r2SCAN+rVV10 run on tetragonal Rb₃PaSe₈ (I-42m, no. 121) finished: band centre from the valence band top (filled shells, Se 4p) = -2.47 eV
r2SCAN run on triclinic Cu₃OF₅ (P1, no. 1) finished: volume = 11 Å³/atom